Simulation summary

amorphous Al2O3 with 7.2 F per nm², surface Al atom (bonded to 3 O and F, and to C of the adsorbate; 1.4 Å below the adsorbate-free surface's top heavy atom) beside reacted GaMe3 (split into C2H6Ga (on F) and CH3 (on Al)), coverage 0.90 per nm² by r²SCAN+rVV10 (remark: one small patch, and a learned potential made the glass; the surface is metastable, as it has a lower form; other products may be lower) => shortest bond length Al-O 1.85 Å, longest bond length Al-O 2.06 Å, bond length Al-F 1.89 Å, bond length Al-C (to the adsorbate) 1.97 Å